Simulation summary

InCl3 (space group C2/m) was studied in r2SCAN+rVV10, where its magnetization M equals 0.0 Bohr magnetons per atom.

Within r²SCAN, SmMg2Si2 (space group P4/mmm) (remark: 4f moments left out) is found to have a magnetization M of 0.0 Bohr magnetons per atom.

Within r²SCAN, TiF4 (space group I4/mmm) is found to have a magnetization M of 0.0 Bohr magnetons per atom.

LaCu2GaSe4 (space group I-42m) was studied in r2SCAN+rVV10, where its magnetization M equals 0.0 Bohr magnetons per atom.